Simulation summary

[HSE06] Ti₂CAs in P6₃/mmc, hexagonal (remark: doubtful: it includes the strain energy of another functional's geometry): formation energy per atom = -1.0 eV atom⁻¹
[optB88-vdW] SnTe in R-3m, +1.5% biaxial strain in the (0001) plane, other dimensions held (remark: doubtful: differences from other cells or methods may come from unequal k-meshes, smearings or other settings): lowest zone-centre optic mode frequency (negative when imaginary) = 37.50 cm⁻¹